When Be replacing Al in α-aluminum oxide (charge +1, spin 1, about C1 symmetry, nucleus: O with 4 Al at 1.88 to 2.02 Å, 2.45 Å from the atom with the most spin) is calculated with PBEsol on HSE06 geometries, the ¹⁷O isotropic hyperfine coupling constant is -7.45 MHz, the axial component of the ¹⁷O hyperfine tensor, (A∥ − A<sub>iso</sub>)/2 is -14.3 MHz, the nuclear quadrupole coupling constant of ¹⁷O is -1.25 MHz and the N↑ − N↓ in the atom's Voronoi cell is 0.176 electrons.